First-principles data

rev-vdW-DF2 gives the loss of one H atom from adsorbed CHCNH to the Pt(111) surface, leaving CCNH* and H* (remark: not checked against measurements) a reaction energy E_rxn, non-interacting separate adsorbates of 0.13 eV.
r²SCAN+rVV10//rev-vdW-DF2 predicts that isomerization of cyclic CCCCCHCH(ads) to CCCHCHCC(ads) over Si/Ti-terminated Ti5Si3 (0001) (remark: not checked against measurements; run without spin, with rev-vdW-DF2's change with spin added; the program warned about an electronic state) has a reaction energy E_rxn, non-interacting separate adsorbates of -0.56 eV.
optB88-vdW//rev-vdW-DF2 predicts that the reaction Mo(Cp)* + H* → Mo* + CpH* on Si-terminated Mo5Si3(110) (remark: this method puts whole depositions too far uphill) has a reaction energy E_rxn, non-interacting separate adsorbates of 2.26 eV.
r²SCAN+rVV10 gives the reaction O-H* + O-TiF3* → (O)2TiF2* + HF (later ligand exchange; following O-H* + TiF4 → O-TiF3* + HF; the grafted Ti is bonded to one O and one OH of the surface) on hydroxylated anatase TiO2(001), OH_t density = 4.7 nm⁻² (t = terminal) (1.28 nm² cell) (remark: not checked against measurements) a reaction energy including product desorption of 0.93 eV, a ΔE(ads. products), pre-desorption reaction energy of 0.51 eV and an energy cost of desorbing the gaseous product from the surface of 0.42 eV.
optB88-vdW//rev-vdW-DF2 predicts that SiH3CH3* dissociation to CH3* and SiH3* on the Si-terminated TaSi2(10-12) surface at a precoverage of 6.5 I nm⁻² (1.53 nm² cell) (remark: not checked against measurements; the surface itself rearranges; an adsorbed state may be short-lived; the layer rearranges into a higher form than its reference, and a lower one may exist; the search may have missed a lower arrangement of the layer) has a reaction energy E_rxn, non-interacting separate adsorbates of 1.71 eV.
RPBE//r²SCAN+rVV10 predicts that the etch step *RuO2F + *F → RuO2F2(g) (the Ru is an adatom, and takes F from the terrace) on Ru(10-10) with 1.1 F/nm² on the terrace (0.92 nm² cell) (remark: not checked against measurements; its electronic state is in doubt; r2SCAN+rVV10's magnetism here may be an artefact; the initial surface has a lower form) has a net reaction energy after product desorption of 5.09 eV, a reaction energy with the adsorbed products as the final state of 1.36 eV and a reaction energy with the product kept adsorbed in its lowest-energy geometry found of 0.41 eV.
r²SCAN+rVV10//rev-vdW-DF2 gives CH3OH* dissociation to CH2OH* and H* on the Rh(111) surface at a Cp precoverage of 1.9 nm⁻² (1.57 nm² cell) (remark: not checked against measurements; the slab's lower magnetic state isn't used) a reaction energy E_rxn, non-interacting separate adsorbates of -0.25 eV.
RPBE//rev-vdW-DF2 predicts that the reaction (Cp)* → cyclo[CCHCHCHCH]* + H* on Al/Cu-terminated θ-CuAl2(101) (remark: not checked against measurements) has a reaction energy E_rxn, non-interacting separate adsorbates of 0.31 eV.
rev-vdW-DF2 gives the reaction Hf(NH)Cl3* → Hf(NH)Cl2* + Cl* on Hf/N-terminated HfN(100) (remark: this method puts whole depositions too far uphill) a reaction energy E_rxn, non-interacting separate adsorbates of 0.78 eV.
r²SCAN+rVV10//rev-vdW-DF2 predicts that the reaction HCOOH* → CHOH* + O* on Ir(111) precovered with 7.8 CO per nm² (1.03 nm² cell) (remark: not checked against measurements; the layer rearranges into a higher form than its reference, and a lower one may exist) has a reaction energy E_rxn, non-interacting separate adsorbates of 0.71 eV.
r²SCAN+rVV10//rev-vdW-DF2 predicts that the reaction Si3H8* → SiH3SiH2* + SiH3* on Si-terminated IrSi(011) (axes b < a < c) precovered with 7.6 Si per nm² (1.57 nm² cell) (remark: not checked against measurements) has a reaction energy E_rxn, non-interacting separate adsorbates of -1.40 eV.
RPBE//r²SCAN+rVV10 gives the reaction InCl3(g) → InCl2* + Cl* (dissociative adsorption) at the two atoms of one dimer (bare Si and bare Si) on otherwise Cl-saturated Si(001)(2×1) (2.36 nm² cell) (remark: not checked against measurements) a reaction energy relative to the separated reactants of -1.73 eV.
r²SCAN on r²SCAN+rVV10 geometries predicts that the reaction Si-C + HCl → Si-Cl + H-C of one molecule with one Si-C bond in amorphous hydrogenated silicon carbonitride (a-SiCN:H) containing 21 at.% hydrogen (Si46N32C26H28 model) (lowest found in a search over such bonds) (remark: the same calculation in r2SCAN+rVV10 missed its lab check on reaction energies; the glass is a bond-switching model; this glass's gap and easiest reactions may be those of defects; may be too high, as the bonds picked for it gave no value) has a ΔEr with respect to the isolated gas molecule and the empty glass host (exothermic if < 0) of -1.02 eV.
RPBE//r²SCAN+rVV10 predicts that the reaction C2H5* + H* → C2H6(g) (recombinative desorption) at an adatom and the nearest rest atom (N-C2H5 and Al-H) on otherwise hydrogen-covered (0001) surface of AlN in its (2 × 2) reconstruction with nitrogen adatoms (1.00 nm² cell) (remark: not checked against measurements) has a reaction energy including product desorption of 1.25 eV, a ΔE(ads. products), pre-desorption reaction energy of 1.42 eV and an energy cost of desorbing the gaseous product from the surface of -0.18 eV.
rev-vdW-DF2 predicts that the reaction Al(C2H5)(CH3)* → Al(C2H5)* + CH3* on Al-terminated D023-ZrAl3(110) (remark: this method puts whole depositions too far uphill) has a reaction energy E_rxn, non-interacting separate adsorbates of -0.17 eV.
rev-vdW-DF2 predicts that the conversion of surface-bound Zn(C2H5)2 and WCl6 into surface-bound Zn(C2H5)2Cl and WCl5 on W(110) (remark: this method puts whole depositions too far uphill; a bond is so stretched that an adsorbate may be little more than its pieces) has a reaction energy E_rxn, non-interacting separate adsorbates of -2.29 eV.
rev-vdW-DF2 gives Co(acac)3(ad) + O(ad) → Co(CH3C(O)CHC(CH2)O)(acac)2(ad) + OH(ad) at the cobalt (0001) surface (acac: acetylacetonate) (remark: this method puts whole depositions too far uphill) a reaction energy E_rxn, non-interacting separate adsorbates of 0.07 eV.
RPBE//r²SCAN+rVV10 gives the reaction Ga(CH3)2* → GaCH3* + CH3* (decomposition of an adsorbed fragment; the group's CH3 moves to a surface In atom that is three or more bonds from its site, and its Ga atom bonds to a surface N atom that is two bonds from its site) at two bonded surface atoms (In-H and N-Ga(CH3)2) on otherwise clean InN(10-10) (1.61 nm² cell) (remark: not checked against measurements) a reaction energy of -0.14 eV and a reaction energy for forming the product at the most favorable site found of -0.59 eV.
optB88-vdW//rev-vdW-DF2 gives PH3* → PH2* + H* on η2-CuAl(001) (Al/Cu-terminated, axis convention b < c < a) (remark: not checked against measurements) a reaction energy E_rxn, non-interacting separate adsorbates of -0.86 eV.
r²SCAN+rVV10//rev-vdW-DF2 predicts that C–SiI3 bond scission in cyclo[C(CH3)(SiI3)CHCHCHCH]* giving (MeCp)* + SiI3* on Si-terminated HfSi(210) (lattice axes b < c < a) (remark: not checked against measurements; an adsorbate has partly split) has a reaction energy E_rxn, non-interacting separate adsorbates of -1.74 eV.
r²SCAN on r²SCAN+rVV10 geometries predicts that the reaction Al-O + HCl → Al-Cl + H-O of one molecule with one Al-O bond in amorphous LaAlO3 (at one 1.74 Å bond picked for a low transition state and for a low product, with the attacked Al bonded to 4 O, and the leaving O to 2 Al and 1 La at angles of 121° and 143° to the bond) (remark: the same calculation in r2SCAN+rVV10 missed its lab check on reaction energies; a learned potential made the glass; other bonds change too; the search is unsure in glasses with a metal; the molecule splits at another bond first; the attacked bond doesn't fully break) has a ΔEr with respect to the isolated gas molecule and the empty glass host (exothermic if < 0) of -1.14 eV.
RPBE//rev-vdW-DF2 gives the reaction cyclo[C(CHCH2)CHCHCHCH]* → cyclo[C(CHCH)CHCHCHCH]* + H* on Al-terminated Ni2Al3(10-11) (remark: not checked against measurements) a reaction energy E_rxn, non-interacting separate adsorbates of 0.44 eV.
rev-vdW-DF2//r²SCAN+rVV10 gives the reaction O-H* + O-Cu(hfac)* → (O)2Cu* + Hhfac (later ligand exchange; following O-H* + Cu(hfac)2 → O-Cu(hfac)* + Hhfac; the grafted Cu is bonded to one O and one OH of the surface) on OH-terminated amorphous SiO2 (4.1 OH/nm²) (1.45 nm² cell) (remark: not checked against measurements; may be largely strain; one patch of a glass that a learned potential made) a reaction energy including product desorption of 1.64 eV, a ΔE(ads. products), pre-desorption reaction energy of 0.95 eV and an energy cost of desorbing the gaseous product from the surface of 0.70 eV.
rev-vdW-DF2 predicts that the bond-breaking step that turns adsorbed AlHCl2 into adsorbed AlCl2 plus hydrogen adatom on Al/Ru-terminated RuAl(110) (remark: this method puts whole depositions too far uphill) has a reaction energy E_rxn, non-interacting separate adsorbates of 0.06 eV.
r²SCAN+rVV10//rev-vdW-DF2 gives Ni(tmeda)(C2H5)Cl(ads) + H(ads) → Ni(tmeda)Cl(ads) + C2H6(ads) on Ni(111) (tmeda: tetramethylethylenediamine) (remark: this method puts whole depositions too far uphill) a reaction energy E_rxn, non-interacting separate adsorbates of -0.80 eV.
PBE0-D3(BJ) on r²SCAN+rVV10 geometries gives the reaction Hf-O + HBr → Hf-Br + H-O of one molecule with one Hf-O bond in amorphous HfSiO4 (at one 2.02 Å bond picked as typical, with the attacked Hf bonded to 6 O, and the leaving O to 3 Hf at angles of 113° and 147° to the bond) (remark: the same calculation in r2SCAN+rVV10 missed its lab check on reaction energies; a learned potential made the glass; other bonds change too; the search is unsure in glasses with a metal; the molecule splits at another bond first; the attacked bond doesn't fully break) a ΔEr with respect to the isolated gas molecule and the empty glass host (exothermic if < 0) of 0.71 eV.
r²SCAN+rVV10 gives the reaction I* + H* → HI(g) (recombinative desorption) at two bonded surface atoms (Ge-I and Ge-H) on otherwise H-terminated Ge(110) (1.36 nm² cell) (remark: not checked against measurements) a reaction energy including product desorption of 2.40 eV, a ΔE(ads. products), pre-desorption reaction energy of 2.00 eV and an energy cost of desorbing the gaseous product from the surface of 0.40 eV.
RPBE//rev-vdW-DF2 predicts that the reaction HCOOH* → HCOO* + H* on Mo(110) precovered with 5.3 I per nm² (1.12 nm² cell) (remark: not checked against measurements) has a reaction energy E_rxn, non-interacting separate adsorbates of -1.28 eV.
PBE0-D3(BJ) on r²SCAN+rVV10 geometries gives the reaction Si-Si + HCl → Si-Cl + H-Si of one molecule with one Si-Si bond in silicon-rich hydrogenated amorphous silicon nitride (SiN:H) with 13% H (modelled as Si52N56H16) (at one 2.6 Å bond picked for a low product, with the attacked Si bonded to 2 N and 2 Si, and the leaving Si to 1 N and 3 Si at angles of 109°, 112° and 126° to the bond) (remark: the same calculation in r2SCAN+rVV10 missed its lab check on reaction energies; the glass is a bond-switching model; the molecule splits at another bond first) a ΔEr with respect to the isolated gas molecule and the empty glass host (exothermic if < 0) of -1.13 eV.
r²SCAN+rVV10//rev-vdW-DF2 predicts that the splitting of SiCl3N(CH3)2* into N(CH3)2* and SiCl3* on the (010) face of NiSi terminated by nickel and silicon (b the shortest axis, c the longest) (remark: not checked against measurements) has a reaction energy E_rxn, non-interacting separate adsorbates of -1.22 eV.
r²SCAN+rVV10 predicts that the reaction W-O + HCl → W-Cl + H-O of one molecule with one W-O bond in WO3 glass (at one 1.81 Å bond picked as typical, with the attacked W bonded to 4 O, and the leaving O to 2 W at an angle of 124° to the bond) (remark: this method missed its lab check on reaction energies; a learned potential made the glass; its cells are open ones, with large voids; the search is unsure in glasses with a metal; the attacked bond doesn't fully break) has a ΔEr with respect to the isolated gas molecule and the empty glass host (exothermic if < 0) of -0.14 eV.
optB88-vdW//rev-vdW-DF2 gives the elementary step SiCl2CH2CHCH2* → CH2CHCH2* + SiCl2* on CoSi2(110) with mixed Co/Si termination (remark: not checked against measurements) a reaction energy E_rxn, non-interacting separate adsorbates of 0.71 eV.